(101) surface of α-cristobalite SiO2 with a single-silanol density of 4.9 nm⁻², surface O atom (bonded to Si, and to Mo of the adsorbate; 0.4 Å below the adsorbate-free surface's top heavy atom) beside the adsorbed product of the step O-MoCl4* + N2H4 → O-MoCl3(NHNH2)* + HCl (earlier: MoCl5 binds at O-H and loses Cl as HCl), coverage 0.61 per nm² | r2SCAN+rVV10 (remark: the product may have lower forms) | internuclear distance of the oxygen-silicon bond 1.63 Å | surface–adsorbate O–Mo bond length 1.86 Å
gaseous octamethylcyclotetrasiloxane (OMCTS), O atom (bonded to 2 Si; one of 4 alike), isolated molecule | r2SCAN+rVV10 | internuclear distance of the oxygen-silicon bond 1.64 Å